Compound, Symmetry, Case, Theory, Remark, Result
Ba2TmNbO6, Fm-3m, Tm on Ba's site, DD-RSH-CAM, further charges may be stable; 4f levels left out, (+1/0) charge transition level above the VBM 4.72 eV; (+1/0) charge transition level below the CBM 0.90 eV
NaPr(SeO₄)₂, "P-1, triclinic", "Zr-on-Pr substitution (Zr(Pr)), in equilibrium with the phases into which the crystal would decompose", r2SCAN with HSE06 band edges, -, formation energy with the Fermi level at midgap 1.91 eV
zinc-blende gallium arsenide, -, vacancy–N complex (V(As)–N(As)), r2SCAN, N_As–v_As can rearrange into a lower defect, (+3/+1) charge transition level above the VBM -0.15 eV; (+1/−1) charge transition level above the VBM 0.53 eV
Ag₂MgGeS₄, "I-4, tetragonal", "(110) surface, half a plane of AgMg termination above S, from the bulk band edges", HSE06, -, ionization potential 6.97 eV
rutile germanium dioxide, -, vacancy–Si complex (V(O)–Si(Ge)), r2SCAN, -, metastable (+2/+1) charge transition level above the VBM 1.80 eV; metastable (+1/0) charge transition level above the VBM 1.61 eV
CaHfSiO₅, "C2/c, monoclinic", "(110) surface, O termination above CaSiO, O and O, from the bulk band edges", r2SCAN, -, ionization potential 7.08 eV
RbZn(HSeO3)2Cl, P2/c, S on Cl's site, r2SCAN with HSE06 band edges, -, (+1/0) charge transition level above the VBM 0.64 eV; (+1/0) charge transition level below the CBM 5.26 eV; (0/−1) charge transition level above the VBM 2.82 eV; (0/−1) charge transition level below the CBM 3.08 eV
monoclinic calcium gallate, -, "(100) surface, O termination above Ca", r2SCAN, -, out-of-plane displacement of outer oxygen atoms (positive away from the slab centre) -0.42 Å
zinc selenide, "F-43m, cubic", "diffusion of interstitial Li, zinc-blende, q = +1", HSE06, -, migration energy (Em) for three-dimensional transport 0.48 eV
zircon-type cerium(IV) silicate, -, Al-on-Si substitution (Al(Si)), HSE06, -, (+1/0) charge transition level above the VBM 0.28 eV; (+1/0) charge transition level below the CBM 2.90 eV; (0/−1) charge transition level above the VBM 0.47 eV; (0/−1) charge transition level below the CBM 2.71 eV
GeO, #29, "erbium on the germanium site, under the most favorable growth conditions for the defect", r2SCAN+rVV10 with HSE06 band edges, -, "defect formation energy ΔHD,q (q = +1, EF = EV) 1.64 eV; defect formation energy ΔHD,q (q = -1, EF = EV) 4.77 eV; defect formation energy ΔHD,q (q = -2, EF = EV) 6.79 eV"
B₀.₂₅Al₀.₇₅N, "P6₃mc, hexagonal", substitutionally disordered alloy, r2SCAN, -, ΔE_mix 186.0 meV per atom; ΔH_mix/[x(1 − x)] 1.984 eV per shared site; crystal density 3.32 g/cc; excess volume over the linear Vegard interpolation between end members 1.5 %
monoclinic zirconia, "P2₁/c, monoclinic", N–Cl complex (N(O)–Cl(O)), HSE06, Cl_O–N_O(+6) may not be converged; shallow levels aren't counted, maximum stable defect charge q 6 e
ZrNiAl, "P-62m, hexagonal", "(10-10) surface, Zr termination above Ni", r2SCAN, -, scalar surface stress ½ Tr f (positive if tensile) 2.0 N/m
La₅CuTi₂O₇S₅, "Pnma, orthorhombic", "(101) surface, Cu termination above O", r2SCAN, -, energy of occupied surface states above the valence band maximum 0.80 eV; unoccupied surface-state position below the conduction band edge 0.57 eV; scalar surface stress ½ Tr f (positive if tensile) 0.3 N/m
K₄NdDy₃Te₈, "R-3m, rhombohedral", -, r2SCAN+rVV10, 4f levels left out, ΔE_hull 2 meV per atom; crystal density 5.32 g/cc; formation energy with SOC -1.644 eV/atom